amorphous InGaZnO4 quenched at 3 K/ps, In atom (bonded to 6 O at 2.07 to 2.30 Å), defect-free, quenched sample 7 / HSE06 on r2SCAN geometries (remark: such values missed their lab check, which had only other elements; a learned potential made the glass) / C_Q(¹¹⁵In): -162 MHz